Computed values

Crystal; Symmetry; System; Method; Result
In3P2As; No. 156; neutral vacancy on the phosphorus sublattice (site 2 of 2), simulation box of 24 atoms; PBEsol; "average outward displacement of the defect's nearest neighbors -0.197 angstrom; largest displacement of a host atom 0.513 angstrom"
CaZn2Si2; Imm2; neutral Si interstitial, 25-atom cell; optB88-vdW; DOS near EF (about ±0.4 eV) 0.271 states/eV per atom